{"compound": "monoclinic HfO2", "space_group": "P21/c", "system": "vacancy of O, charge +1, spin 1/2, on the O site with 3 Hf at a mean 2.08 Å, about C1 symmetry, nucleus: Hf with 6 O at 2.03 to 2.22 Å, with the most spin", "method": "DD-PBE0 on HSE06 geometries", "remark": "hardly checked against measurements for such a metal; the orbital term is left out, and may be large; the isotropic part lacks core polarization", "isotropic component of the ¹⁷⁷Hf hyperfine tensor [MHz]": 143, "¹⁷⁷Hf anisotropic hyperfine parameter b (A∥ = a + 2b) [MHz]": 12.5}